We ran PBE0-D3(BJ) on the gas-phase reaction CoCp(CO)(thf) → CoCp(CO) + THF (thf: tetrahydrofuran) (remark: this method missed its lab check; a ground state's spin is unsure) and found that its bond dissociation enthalpy at 298 K is 38.8 kJ/mol and its reaction entropy at 298 K and 1 bar is 153 J/(mol K).

We ran ωB97M-V//PBE0-D3(BJ) on the gas-phase reaction GeCl3(hfac) → GeCl3 + hfac (hfac: hexafluoroacetylacetonato) (remark: not checked against measurements) and found that its bond dissociation enthalpy at 298 K is 286.1 kJ/mol, its Gibbs energy of reaction at 298 K and 1 bar is 225 kJ/mol, its Gibbs energy of reaction at 500 K and 1 bar is 180 kJ/mol and its Gibbs energy of reaction at 700 K and 1 bar is 136 kJ/mol.

We ran ωB97M-V//PBE0-D3(BJ) in PySCF on the gas-phase reaction MoFCl5 → MoCl5 + F and found that its bond dissociation enthalpy at 298 K is 246.9 kJ/mol.

We ran PBE0-D3(BJ) on the gas-phase reaction YCp3(NH3) → YCp3 + NH3 (remark: not checked against measurements) and found that its bond dissociation enthalpy at 298 K is 73.9 kJ/mol and its reaction entropy at 298 K and 1 bar is 137 J/(mol K).